DFT results

pristine NiAl(110), surface Ni atom (bonded to 6 Al and 3 Ni, and to S of the adsorbate; 0.1 Å below the adsorbate-free surface's top heavy atom; one of 2 alike) beside adsorbed atomic S, adsorption density 1.08 nm⁻² | r2SCAN+rVV10 | minimum bond distance r_min(Ni–Al): 2.35 Å | longest Ni–Al bond length: 2.59 Å | shortest Ni–Ni bond length: 2.71 Å | maximum Ni–Ni bond length: 2.81 Å | length of the Ni-S bond to the adsorbed species: 2.25 Å